Computed values

Task: estimate the r2SCAN+rVV10 shifted to the HSE06 gap result for K2BeSnCl6 [R3].
Answer: long-wavelength limit of the optical refractive index n∞ 1.67, high-frequency dielectric constant ε∞ 2.80, index of refraction at 589 nm 1.71, static electronic birefringence 0.047, 589 nm birefringence 0.052 and reciprocal dispersive power 28

Q: What does DFT-r2SCAN give for ErHg2 [P6/mmm]?
A: The dip position in the reflection spectrum is 430 nm and the dip reflectance is 45 %.

Task: estimate the DFT-r2SCAN result for TiWB [Fmmm].
Answer: per-atom electron population of the occupied Ti(3d) states 2.9, titanium 3d band centre (filled states only, Fermi level at zero) -2.00 eV, per-atom electron population of the occupied W(5d) states 4.9, tungsten 5d band centre (filled states only, Fermi level at zero) -2.95 eV, per-atom electron population of the occupied B(2p) states 2.6 and boron 2p band centre (filled states only, Fermi level at zero) -3.61 eV

Task: estimate the DFT-r2SCAN result for RbB3O5 [P212121].
Answer: Rb-site Vzz 5.08 ×10²¹ V/m², electric field gradient asymmetry η at the rubidium nucleus 0.49, size of the Rb NMR quadrupolar coupling CQ 16.4 MHz and highest zero-field quadrupole resonance frequency of the Rb nuclei 8.51 MHz